DFT results

Q: What does DFT (LDA) give for BaMgInGa3 (space group P3m1) (remark: doubtful: it includes the strain energy of another functional's geometry)?
A: The energy of mixing from BaMgGa4 and BaMgIn4 in the P6/mmm structure is 23.64 meV/atom.